First-principles data

## layered hexagonal (held flat) GaN with Be on 8.33% of the cation sites and Hf on 8.33% of the cation sites, stress-free, one quasi-random Ga40Be4Hf4N48 cell
r²SCAN results
remark: not checked against measurements
unit-cell dimension a: 3.296 Å
cell length c: 4.791 Å